YPd5Al2 (I4/mmm) by r2SCAN → superconducting Tc for a Coulomb pseudopotential of 0.10 0.00 K, superconducting Tc for a Coulomb pseudopotential of 0.16 0.00 K